PtIn (space group P63/mmc); DFT-r2SCAN; average Bader charge of Pt -0.89 e; average Bader charge of In 0.89 e
PbHS (space group P21/c); r²SCAN+rVV10; calculated minimum direct band gap with spin-orbit coupling 1.66 eV
TaGeSi (space group P3212); DFT-r2SCAN; imaginary part of the interband dielectric function at 0.5 eV 36; imaginary part of the interband dielectric function at 0.75 eV 20; imaginary part of the interband dielectric function at 1 eV 16; imaginary part of the interband dielectric function at 1.25 eV 22; imaginary part of the interband dielectric function at 1.5 eV 17; imaginary part of the interband dielectric function at 2 eV 20
tetragonal Zr₅Mn₄Zn (space group P4/mmm, no. 123); DFT-r2SCAN; average Bader charge of Zr 0.82 e; average Bader charge of Mn -0.75 e; average Bader charge of Zn -1.09 e
orthorhombic FrLuCuS₃ (space group Cmcm, no. 63); r²SCAN+rVV10; NN Cu–S separation 2.28 angstrom; NN Lu–S separation 2.65 angstrom; NN Fr–S separation 3.61 angstrom
Li2VOF4 (space group Cc); r²SCAN+U; energy offset ΔE to the next same-spin valence band 0.00 eV; absolute energy difference between the majority- and minority-spin VBMs 2.27 eV
Nb2MoO8 (space group P1); DFT-r2SCAN; volume 14.1 Å^3/atom
tetragonal Y₂NiAuC (space group P4/mmm, no. 123); DFT-r2SCAN; average volume of yttrium atoms by Bader partitioning 15.0 Å³; average volume of nickel atoms by Bader partitioning 16.3 Å³; average volume of gold atoms by Bader partitioning 31.0 Å³; average volume of carbon atoms by Bader partitioning 13.7 Å³
orthorhombic MnTe₅ (space group Cmmm, no. 65); r²SCAN+rVV10 (remark: elastically unstable); stiffness coefficient c11 68.7 GPa; stiffness coefficient c12 22.2 GPa; stiffness coefficient c13 6.5 GPa; stiffness coefficient c22 35.7 GPa; stiffness coefficient c23 0.0 GPa; stiffness coefficient c33 141 GPa
Zr3Ni2IrAl3 (space group P-62m); DFT-r2SCAN; E_f -0.75 eV per atom
Sc2Pd6B (space group P4/mmm); DFT-r2SCAN; volume 15.1 Å^3/atom
orthorhombic CsMgRhF₆ (space group Imma, no. 74); DFT-HSE06; calculated smallest direct gap 3.69 eV; bandgap calculated with spin–orbit coupling (SOC) 3.60 eV
La3Co4Ni2 (space group C2/m); DFT-r2SCAN; slope of ln(magnetic moment) vs. ln(volume) 1.01; hydrostatic bulk modulus 84.1 GPa
ScZrTi2P2 (space group I4mm); DFT-r2SCAN; site-averaged Ti spin moment (incl. induced contributions) 0.50 μ_B
monoclinic Ba₈Rh₂Pt (space group C2/m, no. 12); r²SCAN+rVV10; E_f -0.28 eV per atom
cubic CaLaPd₂ (space group Fm-3m, no. 225); DFT-r2SCAN; average volume of calcium atoms by Bader partitioning 13.8 Å³; average volume of lanthanum atoms by Bader partitioning 22.1 Å³; average volume of palladium atoms by Bader partitioning 28.5 Å³